Calculated properties

We ran HSE06+rVV10 on r²SCAN+rVV10 geometries on single rhenium adatom on suspended monolayer GaS without defects (remark: the same calculation in r2SCAN+rVV10 missed its lab check; may not be converged; a second code binds it more weakly; the highest hop lies on one face, not in the crossing) and found that its transition-state energy for penetration relative to the free atom is -0.03 eV. We ran HSE06+rVV10 on r²SCAN+rVV10 geometries on Ru single atom + V_S(top) + V_S(bottom), nearest pair, in free-standing 1T-PtS₂ monolayer (remark: the same calculation in r2SCAN+rVV10 missed its lab check; the empty opening is metastable) and found that its transition-state energy for penetration relative to the free atom is -3.47 eV and its saddle-point energy for permeation through the sheet, relative to an adatom on the pristine sheet is -0.81 eV. We ran HSE06+rVV10 on r²SCAN+rVV10 geometries on single Pt atom on freestanding GaSe monolayer with one Se vacancy in the top Se layer (remark: the same calculation in r2SCAN+rVV10 missed its lab check; the path crosses beside the opening) and found that its transition-state energy for penetration relative to the free atom is -3.50 eV. We ran rev-vdW-DF2 on r²SCAN+rVV10 geometries on one Zr atom on free-standing pristine monolayer 1H-MoTe2 (remark: the same calculation in r2SCAN+rVV10 missed its lab check; the top is a crossing of two electronic states) and found that its transition-state energy for penetration relative to the free atom is -2.12 eV. When one Pd atom on freestanding graphene containing a 55-77 Stone-Wales defect is calculated with rev-vdW-DF2 on r²SCAN+rVV10 geometries (remark: the same calculation in r2SCAN+rVV10 missed its lab check; the highest hop lies on one face, not in the crossing), the transition-state energy for penetration relative to the free atom is 2.93 eV and the saddle-point energy for permeation through the sheet, relative to an adatom on the pristine sheet is 4.23 eV. We ran r²SCAN+rVV10 on one Pt atom on free-standing monolayer 1T-PtSe2 with one Pt vacancy (remark: this method missed its lab check) and found that its transition-state energy for penetration relative to the free atom is -3.36 eV, its energy of the penetration transition state referenced to bulk Pt is 2.75 eV and its saddle-point energy for permeation through the sheet, relative to an adatom on the pristine sheet is 0.18 eV. We ran RPBE on r²SCAN+rVV10 geometries on Cu (single atom) / free-standing pristine 1L 1T-HfSe₂ (remark: the same calculation in r2SCAN+rVV10 missed its lab check; may not be converged) and found that its transition-state energy for penetration relative to the free atom is -0.09 eV. When one hafnium atom on free-standing monolayer 1H-MoS₂ with oxygen in place of one sulfur of the upper face is calculated with RPBE on r²SCAN+rVV10 geometries (remark: the same calculation in r2SCAN+rVV10 missed its lab check), the transition-state energy for penetration relative to the free atom is -0.29 eV and the saddle-point energy for permeation through the sheet, relative to an adatom on the pristine sheet is 1.64 eV. We ran rev-vdW-DF2 on r²SCAN+rVV10 geometries on one Co atom on substrate-free graphene with a V_6 hole (one C6 ring removed) and one F attached to each of its 6 rim atoms (remark: the same calculation in r2SCAN+rVV10 missed its lab check) and found that its transition-state energy for penetration relative to the free atom is -0.39 eV and its saddle-point energy for permeation through the sheet, relative to an adatom on the pristine sheet is 0.39 eV. We ran HSE06+rVV10 on r²SCAN+rVV10 geometries on Zr adatom on a free-standing 1T-PtSe₂ monolayer containing a single top-layer Se vacancy (remark: the same calculation in r2SCAN+rVV10 missed its lab check; may not be converged) and found that its transition-state energy for penetration relative to the free atom is -4.08 eV and its saddle-point energy for permeation through the sheet, relative to an adatom on the pristine sheet is -0.50 eV. We ran RPBE on r²SCAN+rVV10 geometries on one W atom on free-standing single-layer h-BN with a one-ring hole of six atoms, mono-H-terminated at its 6 rim atoms (remark: the same calculation in r2SCAN+rVV10 missed its lab check; the top is a crossing of two electronic states) and found that its transition-state energy for penetration relative to the free atom is 0.21 eV and its saddle-point energy for permeation through the sheet, relative to an adatom on the pristine sheet is 0.09 eV. We ran r²SCAN+rVV10 on Hf single atom + V_Se(top) + V_Se(bottom), nearest pair, in free-standing 1T-PtSe₂ monolayer (remark: this method missed its lab check) and found that its transition-state energy for penetration relative to the free atom is -7.42 eV and its energy of the penetration transition state referenced to bulk Hf is -0.73 eV.